HSE06 on r2SCAN geometries run on low-density amorphous structure of InGaZnO₄ at 5.24 grams per cubic centimetre, O atom (neighbours Zn at 1.92 Å (which has 3 O), In at 2.12 Å (5 O), In at 2.22 Å (5 O), In at 2.33 Å (6 O); 2.38 Å from the defect) at an O vacancy holding two H (charge +1; as two H on metals; the missing O was bonded to 2 In and 2 Zn; nearest metals In at 2.0 Å, In at 2.2 Å, Zn at 2.2 Å, Zn at 2.3 Å and Ga at 3.4 Å) (remark: a learned potential made the glass; this form is never the stable one in HSE06) finished: net s spin on the atom (in its PAW sphere) = 0.005 electrons, net p spin on the atom (in its PAW sphere) = 0.128 electrons